Simulation summary

With transition-state theory on rev-vdW-DF2//r²SCAN+rVV10 (no better than guessing on published processes), we obtain for the initial uptake of tetraisopropoxohafnium after the inhibitor acetylacetone (enol) (100 Pa; a layer with a one-molecule gap in each cell wherever it stays) on clean W(110) vs. amorphous SiO2 with 4.1 OH/nm² (precursor at 10 Pa) (remark: this method missed its lab check on sticking probabilities; first steps on ideal surfaces, not a film's selectivity; one patch of a glass that a learned potential made; the limits are for a further step that takes 1 s or no time; the slab has a lower form; this approach missed its lab check on selectivity; uptake on W(110) is rough) a lower limit of log10 of the uptake rate on W(110) over that on SiO2 (150 °C) of -10.1, a lower limit of log10 of the uptake rate on W(110) over that on SiO2 (250 °C) of -12.5, a lower limit of log10 of the uptake rate on W(110) over that on SiO2 (350 °C) of -13.9, a upper limit of log10 of the uptake rate on W(110) over that on SiO2 (150 °C) of -0.4, a upper limit of log10 of the uptake rate on W(110) over that on SiO2 (250 °C) of -2.0 and a upper limit of log10 of the uptake rate on W(110) over that on SiO2 (350 °C) of -3.1.